Computed values

LDA predicts that monolayer PbGeTe2 in the SnS structure, Ge and Te on top, Pb and Te at the bottom (structure relaxed starting from a polar configuration) (remark: not checked against measurements) has a cation effective charge over the full polar displacement of 5.9 e.